Simulation summary

## U2N3 (P-3m1)
DFT (r2SCAN) results
formation enthalpy: -1.64 eV per atom
measured: U2N3 (Ia-3): formation enthalpy = -169.4 kcal/mol (298 K, dissociation pressure)

## Sc$_{11}$Si$_{10}$ (I4/mmm, #139)
DFT (r2SCAN) results
electronic DOS at the Fermi energy: 0.60 per eV per atom